First-principles data

formula & space group & system & functional & result \\
\hline
CuHg$_2$GaSe$_4$ & I-42m, #121 & - & r2SCAN+rVV10 & calculated energy gap between occupied and unoccupied states 0.000 eV \\
TaWMo & I4mm & - & MS-PBEl & average DOS within approximately ±0.2 eV of the Fermi level 0.387 states/eV per atom; avg. Fermi velocity v$_F$ 8.025 10⁵ m/s \\
Zr4ZnInC2 & Amm2 & - & DFT (PBEsol) & average DOS within approximately ±0.4 eV of the Fermi level 0.576 states/eV per atom \\
LaRhSi(001) & P2$_1$3, #198 & 6.3 Å film & DFT (r2SCAN) & average nearest-neighbor distance 2.467 Å; film thickness t from the outermost nuclear positions 5.216 Å; min. internuclear distance 2.267 Å \\